DFT (r2SCAN) predicts that an O atom (bonded to 3 Ga; 2.58 Å from the defect) at an O vacancy (charge +2; the missing O was bonded to 1 Ga and 3 Zn; nearest metals Ga at 2.3 Å, Zn at 2.6 Å, Zn at 3.1 Å, Zn at 3.5 Å and Ga at 3.6 Å) in amorphous InGaZnO₄ with a low mass density of 5.53 g cm⁻³ (remark: such values missed their lab check; a learned potential made the glass) has a C_Q (e²qQ/h) of ¹⁷O of 5.31 MHz and an electric field gradient asymmetry parameter of 0.41.